Simulation summary

| Formula | Case | Functional | Remark | Number of free holes per dopant |
|---|---|---|---|---|
| Mg-doped GaP (F-43m, 6.25% of Ga sites substituted, 1.5×10²¹ cm⁻³) | periodic charge-neutral doping, pristine r2SCAN lattice constants, SOC not included | r2SCAN | not checked against measurements | 1 |
| P-doped ZnTe (F-43m, 6.25% of Te sites substituted, 1.1×10²¹ cm⁻³) | periodic impurity array (q = 0), undoped r2SCAN+rVV10 latt. params., w/o SOC | TASK on r²SCAN geometries | not checked against measurements | 1 |
| Cd-doped SiGe (F-43m, 6.25% of Si sites substituted, 1.5×10²¹ cm⁻³) | ordered alloy, neutral dopants in a periodic supercell, undoped r2SCAN lattice parameters, without SOC | TASK on r²SCAN geometries | not checked against measurements; one dopant per cell can't show mixed charge states | 2 |
| Ga-site-doped GaP (F-43m) with 3.9×10²⁰ Cd atoms per cm³ (1.56% of that sublattice) | periodic charge-neutral doping, pristine r2SCAN lattice constants, SOC not included | TASK on r²SCAN geometries | not checked against measurements | 1 |
| CdTe (F-43m) with As on 6.25% of the Te sites (9.0×10²⁰ cm⁻³) | periodic array of neutral dopants, at the undoped r2SCAN+rVV10 lattice, no spin-orbit coupling | r2SCAN | not checked against measurements | 1 |
| Te-site-doped ZnTe (F-43m) with 2.8×10²⁰ Sb atoms per cm³ (1.56% of that sublattice) | periodic impurity array (q = 0), undoped r2SCAN+rVV10 latt. params., w/o SOC | r2SCAN | not checked against measurements; one dopant per cell can't show mixed charge states | 1 |